Computed values

compound  system  method  remark  slab energy in excess of the bulk crystal and free H2O at 0 K, divided by the total area of both surfaces [J/m²]  total energy referenced to the bulk monoclinic (P21/c) crystal and isolated H2O molecules at T = 0 K [meV per cation]
a free-standing (001) film of 6 cation layers cut from polar orthorhombic (Pca21) Hf0.5Zr0.5O2  polar axis c, Hf and Zr in alternate planes, with 3 H2O taken up on each face per 26 Å² cell, faces named by its polarization as cut  LDA on r2SCAN+rVV10 geometries  not checked against measurements; the film left that phase as it relaxed, and what it became depends on the search  -1.124  -265.3